With one-shot HSE06 on r2SCAN+rVV10 orbitals and geometries, we obtain for an isolated slab with 6 metal-atom layers built from bulk P21/c HfO$_{2}$ in the ($\bar{1}$11) orientation (H$_{2}$O adsorbed on both faces, 2 per 44 Å² on each) (remark: not checked against measurements; sensitive to the arrangement of H; the k-mesh can miss a band edge) an electron affinity (EA) based on the bulk conduction band edge, averaged over the top and bottom surfaces of 1.49 eV.

With HSE06 on r2SCAN geometries, we obtain for an O atom (neighbours Ga at 1.83 Å (which has 3 O), In at 2.11 Å (6 O), In at 2.14 Å (4 O); 2.7 Å from the defect) at an O vacancy with one H 3.5 Å away (charge 0; as H on metal; the missing O was bonded to 1 In, 1 Ga and 2 Zn; the metals nearest to the vacant site are In at 1.7 Å, In at 2.2 Å, In at 2.3 Å, Zn at 2.9 Å and Ga at 3.4 Å) in amorphous oxide with a metal composition of In:Ga:Zn = 4:2:3 (remark: a learned potential made the glass; this form is never the stable one in HSE06) a s-orbital spin population in the atom's PAW sphere of 0.004 electrons and an atomic p spin population (PAW sphere) of 0.036 electrons.

Calculations on the reaction Ru(acac)3* → Ru(acac)2* + acac* on Al-terminated RuAl(100) precovered with 22.3 Ru per nm² (1.61 nm² cell, acac: acetylacetonate) with harmonic transition-state theory on rev-vdW-DF2 (remark: this method missed its lab check on clean surfaces' barriers; the barrier may be too high, as the path starts above the reactants' lowest state; the search may have missed a lower arrangement of the layer; only an estimate, as no saddle converged; may be too fast, as any rise to the separated fragments isn't counted) yield a lg(k$_{fwd}$/s⁻¹) at 200 °C of 8.1, a lg(k$_{fwd}$/s⁻¹) at 300 °C of 9.0, a lg(k$_{fwd}$/s⁻¹) at 400 °C of 9.6 and a log10 of the reaction probability per gas-surface collision at 300 °C of 0.0.

With optB88-vdW on rev-vdW-DF2 geometries, we obtain for an ordered monolayer of the amine C8H19N (R-NH2 → RNH2*, R = octyl) on uncoated hexagonal La$_{2}$O$_{3}$ (0001) (3.74 molecules/nm², 2 per cell) (remark: this kind of calculation missed its lab check; such changes were mostly too negative) a vacuum level shift ΔE$_{vac}$ on coating, excluding band bending of -1.15 eV.